## B₆N₅As (R32), at 3 GPa
GFN1-xTB (tight binding) results
average electron effective mass: 0.80 m0